When AlIrRh2 (I4/mmm) is calculated with r2SCAN meta-GGA, the interband part of Im ε(ω) at a photon energy of 0.5 eV is 63, the interband part of Im ε(ω) at a photon energy of 0.75 eV is 62, the interband part of Im ε(ω) at a photon energy of 1 eV is 50, the interband part of Im ε(ω) at a photon energy of 1.25 eV is 47, the interband part of Im ε(ω) at a photon energy of 1.5 eV is 41 and the interband part of Im ε(ω) at a photon energy of 2 eV is 36. We ran r2SCAN meta-GGA on half-Heusler RhSnTa and found that its average QTAIM charge of Ta is 1.38 e, its average QTAIM charge of Rh is -1.52 e and its average QTAIM charge of Sn is 0.14 e. When AgAu6Sn (P-6m2) is calculated with r2SCAN meta-GGA, the 4d orbital population per Ag atom (occupied states) is 9.9, the Ag 4d-band center vs. E_F (occupied states) is -4.62 eV, the 5d orbital population per Au atom (occupied states) is 9.7, the Au 5d-band center vs. E_F (occupied states) is -4.54 eV, the 5s orbital population per Sn atom (occupied states) is 1.7 and the Sn 5s-band center vs. E_F (occupied states) is -7.57 eV. We ran r2SCAN+U+rVV10 on Cl8InTi2 (C2/m) and found that its ΔH_f is -1.54 eV/atom. We ran r2SCAN meta-GGA on In2LaRu (Cmcm) and found that its La-5d N(E_F) per eV per La atom is 0.31, its La-4f N(E_F) per eV per La atom is 0.063, its Ru-4d N(E_F) per eV per Ru atom is 0.57, its In-5s N(E_F) per eV per In atom is 0.037 and its In-5p N(E_F) per eV per In atom is 0.25. When AcLa2S6Tl3 (C2/m) is calculated with r2SCAN+rVV10, the m*_DOS (electrons) is 4.9 m_0, the N_c at 300 K is 2.7e+20 cm^-3, the gap to the next-higher conduction band is 0.00 eV, the hole mass is 0.45 m_0, the valence-band density-of-states effective mass is 0.45 m_0 and the effective density of states in the valence band at 300 K is 7.6e+18 cm^-3. We ran r2SCAN meta-GGA on Th7Os3 (P63mc) and found that its free-carrier plasma frequency is 1.93 eV, its root-mean-square Fermi velocity is 2.02 ×10⁵ m/s, its product of electrical resistivity ρ and carrier mean free path λ is 28.8 ×10⁻¹⁶ Ω m², its ω_p,min is 1.84 eV, its maximum plasma energy ħω_p is 1.98 eV and its best-axis ρλ is 27.6 ×10⁻¹⁶ Ω m². We ran r2SCAN meta-GGA on Cu3GeMg2 (R-3m) and found that its Cu-3d N(E_F) per eV per Cu atom is 0.069, its Ge-4s N(E_F) per eV per Ge atom is 0.076 and its Ge-4p N(E_F) per eV per Ge atom is 0.32. We ran r2SCAN meta-GGA on B2CoIrY (I-4m2) and found that its intensity reflection coefficient at 450 nm is 41 %, its intensity reflection coefficient at 550 nm is 44 %, its intensity reflection coefficient at 633 nm is 45 % and its intensity reflection coefficient at 650 nm is 46 %. We ran r2SCAN+U+rVV10 on Cl6CsCuPu (C2) and found that its ΔH_f is -1.85 eV/atom. When SrCaLa2In4 (R-3m) is calculated with r2SCAN meta-GGA, the bulk resistivity times mean free path along the axis where the product is largest is 17.5 ×10⁻¹⁶ Ω m². We ran r2SCAN+rVV10 on C10H12N2O3S (P-1) and found that its 2p orbital population per N atom (occupied states) is 2.7, its band center ε_2p − E_VBM of occupied N states is -6.74 eV, its 3p orbital population per S atom (occupied states) is 3.8 and its band center ε_3p − E_VBM of occupied S states is -3.04 eV. We ran r2SCAN+rVV10 on FrSb2S4 (P-1) and found that its 5s orbital population per Sb atom (occupied states) is 1.8, its band center ε_5s − E_VBM of occupied Sb states is -8.37 eV, its 5p orbital population per Sb atom (occupied states) is 2.5, its 3p orbital population per S atom (occupied states) is 4.6 and its band center ε_3p − E_VBM of occupied S states is -2.56 eV. We ran r2SCAN meta-GGA on Cr3MnPd12 (P4/mmm) and found that its DOS(E_F) is 1.26 per eV per atom. We ran HSE06 hybrid DFT on K2LuNaP2 (Ibam) and found that its calculated direct gap E_g^dir is 2.42 eV and its calculated energy gap including spin-orbit interaction is 2.20 eV. When Cl2Cs2F2Mn (I4/mmm) is calculated with r2SCAN+U+rVV10, the volume per atom is 24.7 Å³ per atom.